## H interstitial defect in a low-density amorphous InGaZnO4 network (5.53 g cm⁻³)
r²SCAN results
remark: a learned potential made the glass; not checked against measurements; some of its traps are shallow in r2SCAN, and may ionise in a larger cell
standard deviation over sites of the energy as a hydroxyl beside two trapped electrons less that as a hydride (charge -1): 0.30 eV